Computed values

Crystal	Symmetry	Case	Theory	Work function [eV]
Ti₁₄Nb₅O₄N₁₇(122̄) surface	P1̄, No. 2	-	r2SCAN	2.9
Os₂TaAl(331) surface	Fm3̄m, No. 225	-	r2SCAN	4.7
AuAl(510) surface	C2/m, No. 12	-	r2SCAN	4.7
ScHf₈TiN₁₂(102̄) surface	C2/m, No. 12	-	r2SCAN	2.7
Li₂Mg₃Ni(101̄2) surface	P3̄m1, No. 164	without spin polarization	r2SCAN	3.0
LuCdZn2As3	P-3m1	(0001) surface	r2SCAN	4.8
Sc₄NbGe₃(411) surface	I4/mcm, No. 140	-	LDA	3.9
MgTi₆C₃O₆(0001) surface	P3̄1m, No. 162	-	r2SCAN	2.4
ThSi (thorium monosilicide)	Cmcm, No. 63	(041) surface	r²SCAN+rVV10	3.7
TiTaMo₄(110) surface	P4/mmm, No. 123	-	r2SCAN	4.5
ZrCuH(110) surface	P4/nmm, No. 129	-	r2SCAN	4.2
KCu2Au3	P6/mmm	(11-21) surface	r²SCAN+rVV10	3.9